First-principles data

[r2SCAN+rVV10] cubic NdCu4Ag (space group F-43m): energy of formation = -0.2 eV/atom
[r2SCAN+rVV10] Y3MgIn2 (space group P-3m1): net moment = 0.0 μB/atom